Simulation summary

Q: What does rigid-ion Morse (force field) give for ordered Ge₀.₂₅Si₀.₇₅O₂ (P321, trigonal) (P321 ordered phase, 12% dissimilar pairs)?
A: The energy relative to the P3 ordering is 1.381 meV/atom.

Q: What does DFT-r2SCAN give for TiZrSi₂O₈ (P321, trigonal) (P321 ordered phase, 0% dissimilar pairs)?
A: The energy relative to the P3 ordering is 5.220 meV/atom.

Task: estimate the DFT-PBEsol result for SnGeSi₂O₈ (P321, trigonal) (P321 ordered phase, 100% dissimilar pairs).
Answer: energy relative to the P3 ordering 0.022 meV/atom